DFT results

cubic YAg(110)/cubic ZnAl2S4(110)
functional: r²SCAN+rVV10
smallest cross-interface atomic separation: 2.48 Å
interfacial dipole energy: -0.948 eV

trigonal Co2AlSi2(01-11)/cubic PbS(100)
functional: r²SCAN+rVV10
smallest cross-interface atomic separation: 2.23 Å
interfacial dipole energy: 0.764 eV

cubic Ir2P(110)/cubic RbCaF3(110), fit 2
functional: r²SCAN+rVV10
smallest cross-interface atomic separation: 2.18 Å
interfacial dipole energy: 0.786 eV

cubic Pd(100)/tetragonal Pb2ZrTiO6(110) [perovskite (100)]
functional: r²SCAN+rVV10
smallest cross-interface atomic separation: 2.13 Å
interfacial dipole energy: 0.784 eV

TiSi2(010) (Cmcm)/cubic InP(110)
functional: r²SCAN+rVV10
smallest cross-interface atomic separation: 2.40 Å
interfacial dipole energy: -0.663 eV

P6/mmm TaB2(10-12) on P-3m1 SrMg2N2(10-11), fit 3
functional: r²SCAN+rVV10
smallest cross-interface atomic separation: 1.99 Å
interfacial dipole energy: 2.75 eV

cubic Th(111)/tetragonal MgGeAs2(100)
functional: r²SCAN+rVV10
smallest cross-interface atomic separation: 2.90 Å
interfacial dipole energy: -0.139 eV

cubic Au(100)/cubic ZnGa2O4(100)
functional: r²SCAN+rVV10
smallest cross-interface atomic separation: 2.23 Å
interfacial dipole energy: -0.640 eV

cubic K(110)/monoclinic Y2SiO5(20-1)
functional: r²SCAN+rVV10
smallest cross-interface atomic separation: 2.62 Å
interfacial dipole energy: -0.0368 eV

cubic Pt(100)/SiC(100) (F-43m)
functional: r²SCAN+rVV10
smallest cross-interface atomic separation: 1.98 Å
interfacial dipole energy: -0.731 eV

tetragonal NbIr(100)/tetragonal Ag4SiO4(101)
functional: r²SCAN+rVV10
smallest cross-interface atomic separation: 2.06 Å
interfacial dipole energy: -0.706 eV

cubic Au(100)/cubic Li2AgSb(100)
functional: r²SCAN+rVV10
smallest cross-interface atomic separation: 2.58 Å
interfacial dipole energy: 1.91 eV

cubic TbMg(100)/orthorhombic GeSe(001), fit 4
functional: r²SCAN+rVV10
smallest cross-interface atomic separation: 2.75 Å
interfacial dipole energy: -1.39 eV

orthorhombic TiGe2(010)/orthorhombic Ca2Ge(100)
functional: r²SCAN+rVV10
smallest cross-interface atomic separation: 2.53 Å
interfacial dipole energy: 2.59 eV

Cmcm ZrSi(001) on P-62m TaN(10-10), fit 2
functional: r²SCAN+rVV10
smallest cross-interface atomic separation: 2.13 Å

cubic HfIr3(110)/cubic ScPtSb(110)
functional: r²SCAN+rVV10
smallest cross-interface atomic separation: 2.54 Å
interfacial dipole energy: 0.516 eV